DFT results

SevenNet-l3i5 (machine-learned potential) run on orthorhombic K2HfH4F2 in Amm2 finished: formation energy per atom = -1.25 eV/atom
DFT (LDA) run on Ga2GeO5 in Pnnm (remark: doubtful: it includes the strain energy of another functional's geometry) finished: formation energy per atom = -2.06 eV/atom
vdW-DF3-opt2 run on monoclinic ordered Mg0.5Hg0.5Se0.25Te0.75 in Pm finished: formation energy per atom = -0.50 eV/atom
PET-OMAD-S (machine-learned potential) run on orthorhombic HfGe6C7 in Imm2 finished: formation energy per atom = 0.35 eV/atom
SOGGA run on tetragonal CoNiCuAl3 in P4mm (remark: doubtful: it includes the strain energy of another functional's geometry) finished: formation energy per atom = -0.51 eV/atom
DFT-r2SCAN run on orthorhombic ordered Hf0.5Ti0.5WO4 in Imm2 finished: formation energy per atom = -2.68 eV/atom
OFR2 run on triclinic InSb2Se in P-1 (remark: doubtful: it includes the strain energy of another functional's geometry) finished: formation energy per atom = -0.22 eV/atom
DFT-HSE06 run on monoclinic Pd6Au5Ag in P2/m (remark: doubtful: it includes the strain energy of another functional's geometry) finished: formation energy per atom = -0.13 eV/atom